First-principles data

Crystal	Space group	Functional	Result
ThCuSi	P-6m2	DFT-r2SCAN	ħω_p 3.74 eV; root-mean-square Fermi velocity 4.22 ×10⁵ m/s; resistivity–mean free path product (ρλ) 15.8 ×10⁻¹⁶ Ω m²; minimum plasma energy ħω_p 3.67 eV; largest principal value of ωp 3.77 eV; ρ0λ along the best axis 15.7 ×10⁻¹⁶ Ω m²
Ti(SeO3)2	R3	r2SCAN+rVV10 shifted to the HSE06 gap	E_onset (direct absorption, α = 1/μm) 4.15 eV; computed absorption onset relative to the band gap 0.36 eV; E_onset (direct absorption, α = 10/μm) 4.40 eV; α at 589 nm (direct transitions only) 0.00 per μm; ideal PCE at 0.5 μm absorber thickness (direct transitions only) 0.0 %
NbAlB	Cmcm	DFT-r2SCAN	imaginary part of the dielectric constant due to interband transitions at 0.5 eV 23; imaginary part of the dielectric constant due to interband transitions at 0.75 eV 18; imaginary part of the dielectric constant due to interband transitions at 1 eV 13; imaginary part of the dielectric constant due to interband transitions at 1.25 eV 9.6; imaginary part of the dielectric constant due to interband transitions at 1.5 eV 10; imaginary part of the dielectric constant due to interband transitions at 2 eV 13
Hf3RuZn2	P4/mmm	DFT-r2SCAN	incompressibility 148 GPa
Ga2PoSe2	I4_1md	DFT-HSE06	computed Eg^dir 2.26 eV; computed band-gap energy (incl. SOC) 1.71 eV; computed spin-orbit-corrected direct band-gap energy 1.75 eV
YNi2Sb2	P4/nmm	DFT-r2SCAN	Y 4d orbital occupancy per atom 2.2; centroid of the occupied Y 4d PDOS (EF = 0) -2.73 eV; Ni 3d orbital occupancy per atom 9.0; centroid of the occupied Ni 3d PDOS (EF = 0) -2.09 eV; Sb 5s orbital occupancy per atom 1.6; centroid of the occupied Sb 5s PDOS (EF = 0) -10.33 eV
Nb3As2	P4/m	DFT-r2SCAN	Bader volume averaged over Nb sites 15.3 Å^3; Bader volume averaged over As sites 20.2 Å^3
Cs2RbYCl6	Pmmn	r2SCAN+rVV10	hole effective mass along a 1.7 m_0; hole effective mass along b 15 m_0; hole mass parallel to the c-axis 15 m_0
PaHSe2	R3m	r2SCAN+rVV10	modulus of rigidity (G) 23.5 GPa; Young's modulus E 59.4 GPa; Poisson's ratio (μ) 0.27; volumetric mass density 7.50 g/cm3; bulk modulus 31.0 GPa; universal anisotropic index 8.9
CaIn2F8	C2/m	r2SCAN shifted to the HSE06 gap	E_onset (direct absorption, α = 1/μm) 6.99 eV; computed absorption onset relative to the band gap 0.09 eV; E_onset (direct absorption, α = 10/μm) 7.84 eV; α at 589 nm (direct transitions only) 0.00 per μm; ideal PCE at 0.5 μm absorber thickness (direct transitions only) 0.0 %
Sc2ZrAu4Zn2	Amm2	DFT-r2SCAN	imaginary part of the dielectric constant due to interband transitions at 0.5 eV 86; imaginary part of the dielectric constant due to interband transitions at 0.75 eV 46; imaginary part of the dielectric constant due to interband transitions at 1 eV 23; imaginary part of the dielectric constant due to interband transitions at 1.25 eV 21; imaginary part of the dielectric constant due to interband transitions at 1.5 eV 18; imaginary part of the dielectric constant due to interband transitions at 2 eV 23
TcAl4	Cm	DFT-r2SCAN	stiffness coefficient c11 274 GPa; stiffness coefficient c12 92.7 GPa; stiffness coefficient c13 55.7 GPa; stiffness coefficient c22 232 GPa; stiffness coefficient c23 78.0 GPa; stiffness coefficient c33 263 GPa
NbH	Cccm	DFT-r2SCAN	average Bader charge of Nb 0.73 e; average Bader charge of H -0.73 e
CaGd2O4	Cmcm	DFT-r2SCAN	energy above the convex hull 92 meV per atom; energy of cohesion 6.56 eV atom⁻¹; volumetric mass density 6.76 g/cm3
ZnBeSe2	R3m	r2SCAN shifted to the HSE06 gap	E_onset (direct absorption, α = 1/μm) 3.46 eV; computed absorption onset relative to the band gap 0.10 eV; E_onset (direct absorption, α = 10/μm) 4.48 eV; α at 589 nm (direct transitions only) 0.00 per μm; ideal PCE at 0.5 μm absorber thickness (direct transitions only) 1.3 %
RaMg2S3	Immm	r2SCAN shifted to the HSE06 gap	static index of refraction (electronic only) 2.14; high-frequency dielectric constant 4.60; refractive index at a wavelength of 589 nm 2.22; long-wavelength birefringence 0.024; optical anisotropy Δn (589 nm) 0.030; Abbe value 22